Calculated properties

Compound & Space group & System & Method & HSE06+SOC band gap of the bands used [eV] \\
\hline
K2PtO2 & Immm & - & r2SCAN's bands fitted to HSE06's (with spin-orbit coupling) & 2.83 \\
Cu2ZnSiTe3S & Cm & - & r2SCAN's bands fitted to HSE06's (with spin-orbit coupling) & 1.11 \\
gallium antimonide (GaSb) & - & - & r2SCAN's bands fitted to HSE06's (with spin-orbit coupling) & 0.66 \\
Ga$_2$TeS$_2$ & I4$_1$md & - & r2SCAN's bands fitted to HSE06's (with spin-orbit coupling) & 2.87 \\
In$_4$S$_3$ & Pnnm & temperature: 300, bands: hse06, carriers: holes, doping: 19 & r2SCAN's bands fitted to HSE06's (with spin-orbit coupling) & 1.03 \\
AgMgInSe$_3$ & Cm & - & r2SCAN's bands fitted to HSE06's (with spin-orbit coupling) & 1.21 \\
CuHg$_2$AlTe$_4$ & I$\bar{4}$ & temperature: 300, bands: hse06, carriers: electrons, doping: 19 & r2SCAN's bands fitted to HSE06's (with spin-orbit coupling) & 0.80 \\
BiInS$_3$ & P2$_1$/m & - & r2SCAN's bands fitted to HSE06's (with spin-orbit coupling) & 1.39 \\